First-principles data

[SCAN] Zr2Se [P-3m1, No. 164] (remark: doubtful: it includes the strain energy of another functional's geometry): E_form = -0.95 eV atom⁻¹
[DFT (PBEsol)] Sn5SiC6 [Cm, No. 8]: E_form = 0.80 eV atom⁻¹
[DFT (r2SCAN)] HfZrSe3Te [P3m1] (remark: doubtful: it includes the strain energy of another functional's geometry): E_form = -1.42 eV atom⁻¹
[hybrid DFT (HSE06)] Ba2ScTiO6 [Fm-3m, No. 225] (remark: doubtful: it includes the strain energy of another functional's geometry): E_form = -3.02 eV atom⁻¹
[DFT (PBEsol)] Hf2RuPd [Fm-3m, No. 225]: E_form = -0.65 eV atom⁻¹
[PBEsol+D3] Cu2CdGeTeSSe2 [Cm, No. 8] (remark: doubtful: it includes the strain energy of another functional's geometry): E_form = -0.29 eV atom⁻¹
[DFT (PBEsol)] YLuZr [P3m1, No. 156]: E_form = 0.08 eV atom⁻¹
[TM] ZrMo3C2N2 [Pmmm, No. 47] (remark: doubtful: it includes the strain energy of another functional's geometry): E_form = -0.42 eV atom⁻¹
[AM05] W2Re [Cmmm, No. 65] (remark: doubtful: it includes the strain energy of another functional's geometry): E_form = 0.07 eV atom⁻¹
[hybrid DFT (HSE06)] Pd2AuIn4 [C2/m]: E_form = -0.46 eV atom⁻¹
[DFT (PBEsol)] RhCoPd2As2 [P-4m2]: E_form = -0.41 eV atom⁻¹
[r2SCAN+D3(BJ)] SrTiO3 [R3c, No. 161]: E_form = -3.51 eV atom⁻¹ [measured: SrTiO3 (Pm-3m): formation enthalpy = -1672.4 kJ/mol (298 K)]
[PET-MAD-S 1.6 (machine-learned potential)] Sn4Se3Te [R-3m, No. 166]: E_form = -0.38 eV atom⁻¹
[DFT (LDA)] Rb2NaRhI6 [P-3m1, No. 164]: E_form = -1.25 eV atom⁻¹
[SCAN+rVV10] Mg4SiGeO8 [P3m1, No. 156]: E_form = -2.87 eV atom⁻¹
[DFT (PBEsol)] Nb2RuN [P-6m2, No. 187]: E_form = -0.51 eV atom⁻¹
[rMS-RPBEl] Au3TaSe2Te2 [Cmm2, No. 35] (remark: doubtful: it includes the strain energy of another functional's geometry): E_form = -0.29 eV atom⁻¹
[r2SCAN+D3(BJ)-ATM] InPOTeSe2 [P1]: E_form = -0.66 eV atom⁻¹
[WC] SrNb2O6 [C2/m, No. 12] (remark: doubtful: it includes the strain energy of another functional's geometry): E_form = -2.92 eV atom⁻¹
[r2SCAN+SOC] Li2RbPS4 [I-42m]: E_form = -1.13 eV atom⁻¹
[PET-MAD-S 1.6 (machine-learned potential)] NaC2N2Br [C2/m, No. 12]: E_form = 0.04 eV atom⁻¹
[optB86b-vdW] YZrZn2 [P4/mmm]: E_form = -0.32 eV atom⁻¹
[hybrid DFT (HSE06)] IrNiGeSi [Pmc2_1, No. 26]: E_form = -0.51 eV atom⁻¹
[rSCAN] K2Pt3Se4 [Fmmm, No. 69] (remark: doubtful: it includes the strain energy of another functional's geometry): E_form = -0.75 eV atom⁻¹
[BEEF-vdW] Zr4C3N [Pm-3m, No. 221]: E_form = -1.15 eV atom⁻¹
[SevenNet-0+D3(BJ) (machine-learned potential)] RbGaGe [P6_3/mmc, No. 194]: E_form = -0.21 eV atom⁻¹
[DFT (LDA)] AgCuBr6 [P312, No. 149]: E_form = -0.46 eV atom⁻¹
[DFT (r2SCAN)] AuAlS2 [I-42d, No. 122]: E_form = -0.73 eV atom⁻¹
[TM] YTiS [P4/nmm, No. 129]: E_form = -1.32 eV atom⁻¹
[DFT (LDA)] GaAl2PBi2 [P3m1] (remark: doubtful: it includes the strain energy of another functional's geometry): E_form = 0.00 eV atom⁻¹
[hybrid DFT (HSE06)] Ba2PdH4 [I4/mmm] (remark: doubtful: it includes the strain energy of another functional's geometry): E_form = -0.62 eV atom⁻¹
[DFT (r2SCAN)] Sc3GaN [Pm-3m, No. 221]: E_form = -1.31 eV atom⁻¹